Calculated properties

- PtTeSe/MoSTe vdW heterojunction: r²SCAN+rVV10 with HSE06 band edges (remark: unreliable, as it has next to no gap) conduction-band edge of the top layer above that of the bottom layer -1.028 eV
- HfNI/phosphorene vdW heterojunction: r²SCAN+rVV10 with HSE06 band edges conduction-band edge of the top layer above that of the bottom layer -0.052 eV
- MoSSe on PdSe2: r²SCAN+rVV10 with HSE06 band edges conduction-band edge of the top layer above that of the bottom layer 0.049 eV
- HfSSe/MoₓW₁₋ₓTe₂ (x = 0.75) vdW heterojunction: r²SCAN+rVV10 with HSE06 band edges conduction-band edge of the top layer above that of the bottom layer -1.022 eV
- MoₓW₁₋ₓS₂ (x = 0.75)/PtSeTe vdW heterojunction: r²SCAN+rVV10 with HSE06 band edges conduction-band edge of the top layer above that of the bottom layer -0.315 eV
- SnSb₂Te₄/Sb₂Te₂Se vdW heterojunction: r²SCAN+rVV10 with HSE06 band edges conduction-band edge of the top layer above that of the bottom layer -0.075 eV
- phosphorene/CdPSe₃ vdW heterojunction: r²SCAN+rVV10 with HSE06 band edges conduction-band edge of the top layer above that of the bottom layer 0.013 eV
- GaTe/BiOBr vdW heterojunction: r²SCAN+rVV10 with HSE06 band edges conduction-band edge of the top layer above that of the bottom layer 1.311 eV
- PtSe₂/WSi₂N₄ vdW heterojunction: r²SCAN+rVV10 with HSE06 band edges conduction-band edge of the top layer above that of the bottom layer -1.116 eV
- HfS₂/SiH vdW heterojunction: r²SCAN+rVV10 with HSE06 band edges conduction-band edge of the top layer above that of the bottom layer -2.252 eV
- PtS₂/ZrS₂ vdW heterojunction: r²SCAN+rVV10 with HSE06 band edges conduction-band edge of the top layer above that of the bottom layer 0.711 eV
- SiH on MoSi2N4: r²SCAN+rVV10 with HSE06 band edges conduction-band edge of the top layer above that of the bottom layer 0.911 eV
- CdPSe3 on MoSi2N4: r²SCAN+rVV10 with HSE06 band edges conduction-band edge of the top layer above that of the bottom layer -0.258 eV
- Cu2WS4 on antimonene: r²SCAN+rVV10 with HSE06 band edges conduction-band edge of the top layer above that of the bottom layer -0.331 eV
- SnS on ZnPS3: r²SCAN+rVV10 with HSE06 band edges conduction-band edge of the top layer above that of the bottom layer 0.398 eV
- PtSTe/ZrSeS vdW heterojunction: r²SCAN+rVV10 with HSE06 band edges (remark: unreliable, as it has next to no gap) conduction-band edge of the top layer above that of the bottom layer 0.920 eV